| formula | space group | case | lab value | theory | remark | result |
|---|---|---|---|---|---|---|
| rock-salt KCl | Fm-3m | - | - | r2SCAN+D4 | - | frequency of the highest optical mode at Γ in the computed cell 148.7 cm-1 |
| ordered Ta₀.₅Nb₀.₅As₂ | P2/m | superlattice, 1/1 stacking | - | MACE-MPA-0 (machine-learned potential) | - | formation enthalpy -0.51 eV atom⁻¹ |
| HfTiNb4 | C2/m | 2 + 2 superlattice | - | DFT (PBEsol) | - | theoretical band gap 0.00 eV |
| ZrGe₂ (zirconium digermanide) | Fddd | - | ZrGe2 (oC12 (ZrSi2), Cmcm): band gap 0 eV (a metal, no gap) | DFT (PBEsol) | - | theoretical band gap 0.00 eV |
| BaSrOTe | P4/nmm | superlattice, 1/1 stacking | - | AM05 | doubtful | hole effective mass (harmonic mean over directions) 0.653 m_e |
| AgCuAuI₄ | I4̄ | - | - | HSE06 hybrid DFT | - | theoretical band gap 0.00 eV |
| Hf₂Al₃ | Fdd2 | - | - | LAK | doubtful: it includes the strain energy of another functional's geometry | formation enthalpy -0.48 eV atom⁻¹ |
| YbPdSb | F-43m | - | - | LAK | - | density of states within about 0.4 eV of the Fermi energy 0.709 states/eV per atom |